{"compound": "MoS10W4", "space_group": "Cm", "system": "neutral hydrogen interstitial defect, 30 atoms per supercell, pure elements as reference", "method": "rVV10", "formation energy E_f [eV]": 1.79}
{"compound": "AsIn3P2(100) slab", "space_group": "I-4m2", "system": "film 6.4 angstroms in thickness", "method": "PBE+D3(BJ)", "remark": "doubtful: it includes the strain energy of another functional's geometry", "γ_surf [J/m^2]": 0.77}
{"compound": "BiSbSeTe2", "space_group": "R3m", "method": "PBE+D3(BJ)", "elastic modulus C33 [GPa]": 47.77, "elastic modulus C44 [GPa]": 31.35}
{"compound": "TiAu", "system": "(110) film, about 7 Å thick, with Pd for the outermost Au", "method": "DFT (PBEsol)", "theoretical energy gap [eV]": 0.00}